Simulation summary

1. K6SbCl3 [Pmn2_1], point defect S_Cl: r²SCAN+rVV10, against HSE06's band edges defect's donor level, below the conduction-band bottom 1.17 eV, dopant's acceptor level above the valence-band top 0.68 eV, defect's deepest level, from the nearer band edge 0.49 eV
2. Cs2SiS3 [C2/m], P on S's site: r²SCAN+rVV10, against HSE06's band edges defect's donor level, below the conduction-band bottom 2.93 eV, dopant's acceptor level above the valence-band top 1.77 eV, defect's deepest level, from the nearer band edge 1.77 eV
3. cubic boron monoarsenide, point defect H_i: r²SCAN, against HSE06's band edges defect's donor level, below the conduction-band bottom 1.13 eV, interstitial hydrogen's acceptor level above the valence-band top 1.13 eV, defect's deepest level, from the nearer band edge 0.71 eV
4. Cs2S3 [Cmc21], interstitial H: r²SCAN+rVV10, against HSE06's band edges defect's donor level, below the conduction-band bottom 2.01 eV, interstitial hydrogen's acceptor level above the valence-band top 1.02 eV, defect's deepest level, from the nearer band edge 1.02 eV
5. CdPbSb2As4P8 [Pnma], point defect H_i: r²SCAN, against HSE06's band edges defect's donor level, below the conduction-band bottom 0.46 eV, defect's acceptor level, above the valence-band top 0.54 eV, defect's deepest level, from the nearer band edge 0.46 eV
6. LaBS3 [Pna2_1], point defect P_S: r²SCAN, against HSE06's band edges defect's donor level, below the conduction-band bottom 1.98 eV, dopant's acceptor level above the valence-band top 1.49 eV, defect's deepest level, from the nearer band edge 1.49 eV
7. K2Sn2O3 [I2_13], point defect H_i: r²SCAN, against HSE06's band edges defect's donor level, below the conduction-band bottom 1.18 eV, interstitial hydrogen's acceptor level above the valence-band top 0.67 eV, defect's deepest level, from the nearer band edge 0.67 eV
8. Cs2LiRhI6 [P-3m1], interstitial H: r²SCAN+rVV10, against HSE06's band edges defect's donor level, below the conduction-band bottom 1.05 eV, defect's acceptor level, above the valence-band top 0.95 eV, defect's deepest level, from the nearer band edge 0.95 eV
9. Mg3PN [Pnma], point defect C_N: r²SCAN+rVV10, against HSE06's band edges defect's donor level, below the conduction-band bottom 2.24 eV, defect's acceptor level, above the valence-band top 0.70 eV, defect's deepest level, from the nearer band edge 0.70 eV
10. Cs3Sb2Br9 [P-3m1], interstitial H: r²SCAN+rVV10, against HSE06's band edges defect's donor level, below the conduction-band bottom 1.41 eV, interstitial hydrogen's acceptor level above the valence-band top 0.98 eV, defect's deepest level, from the nearer band edge 0.98 eV
11. Rb2CdO2 [Pbcn], point defect H_i: a hydrogen-like model (on r²SCAN's band mass) (remark: a hydrogen-like estimate) defect's donor level, below the conduction-band bottom 0.05 eV, defect's deepest level, from the nearer band edge 0.05 eV
12. CsCuAu2S2 [C2/m], point defect H_i: r²SCAN+rVV10, against HSE06's band edges defect's donor level, below the conduction-band bottom 1.48 eV, defect's acceptor level, above the valence-band top 1.33 eV, defect's deepest level, from the nearer band edge 0.74 eV
13. rubidium tribromoplumbate [Pnma], point defect H_i: r²SCAN+rVV10, against HSE06's band edges defect's donor level, below the conduction-band bottom 1.47 eV, defect's acceptor level, above the valence-band top 1.40 eV, defect's deepest level, from the nearer band edge 1.40 eV
14. NaAcSiSe4 [Ama2], point defect H_i: r²SCAN, against HSE06's band edges defect's donor level, below the conduction-band bottom 1.34 eV, defect's acceptor level, above the valence-band top 1.65 eV, defect's deepest level, from the nearer band edge 1.34 eV, formation energy of interstitial H⁺ at the valence-band top, from H2 gas 0.31 eV
15. CdRh2S4 [Fd-3m], point defect H_i: r²SCAN, against HSE06's band edges defect's donor level, below the conduction-band bottom 0.67 eV, interstitial hydrogen's acceptor level above the valence-band top 1.64 eV, defect's deepest level, from the nearer band edge 0.67 eV
16. Ba2BiInSe5 [Cmc2_1], point defect H_i: r²SCAN+rVV10, against HSE06's band edges defect's donor level, below the conduction-band bottom 0.39 eV, defect's acceptor level, above the valence-band top 1.39 eV, defect's deepest level, from the nearer band edge 0.39 eV
17. K2ZnO2 [Ibam], point defect N_O: r²SCAN+rVV10, against HSE06's band edges defect's donor level, below the conduction-band bottom 2.99 eV, dopant's acceptor level above the valence-band top 2.49 eV, defect's deepest level, from the nearer band edge 1.32 eV
18. KGaH2 [Pnma], point defect V_H: r²SCAN, against HSE06's band edges defect's donor level, below the conduction-band bottom 2.24 eV, defect's acceptor level, above the valence-band top 1.18 eV, defect's deepest level, from the nearer band edge 1.12 eV
19. KAlTe2 [I4/mcm], point defect Sb_Te: r²SCAN+rVV10, against HSE06's band edges defect's donor level, below the conduction-band bottom 2.25 eV, dopant's acceptor level above the valence-band top 1.13 eV, defect's deepest level, from the nearer band edge 1.13 eV
20. GaAlS3 [Cc], point defect P_S: r²SCAN, against HSE06's band edges defect's donor level, below the conduction-band bottom 3.29 eV, dopant's acceptor level above the valence-band top 1.03 eV, defect's deepest level, from the nearer band edge 1.03 eV
21. Li3AlSe3 [P222_1], point defect As_Se: r²SCAN+rVV10, against HSE06's band edges defect's donor level, below the conduction-band bottom 2.97 eV, dopant acceptor level above the valence-band top 1.76 eV, defect's deepest level, from the nearer band edge 1.76 eV
22. Cs2NaSbCl6 double perovskite [Fm-3m], interstitial H: r²SCAN+rVV10, against HSE06's band edges defect's donor level, below the conduction-band bottom 1.88 eV, defect's acceptor level, above the valence-band top 2.01 eV, defect's deepest level, from the nearer band edge 1.88 eV
23. NaLaTe2 [R-3m], point defect H_i: r²SCAN+rVV10, against HSE06's band edges defect's donor level, below the conduction-band bottom 1.12 eV, interstitial hydrogen's acceptor level above the valence-band top 0.89 eV, defect's deepest level, from the nearer band edge 0.89 eV
24. RbNbCl6 [C2/c], point defect Zr_Nb: r²SCAN, against HSE06's band edges defect's donor level, below the conduction-band bottom 2.67 eV, defect's acceptor level, above the valence-band top 1.12 eV, defect's deepest level, from the nearer band edge 1.12 eV